Task: estimate the DFT-PBEsol result for a (100)-oriented Mn3Ga2Al2 surface (C2/m) (12.1 Å film).
Answer: E_surf 1.8 J m⁻²

Q: What does DFT-r2SCAN give for a neutral V_Sr center in SrCu3O4 (Cmmm) (32-atom cell) (remark: doubtful)?
A: The average outward movement of the atoms coordinating the defect site is 0.160 Å and the maximum host-atom displacement Δr_max is 0.164 Å.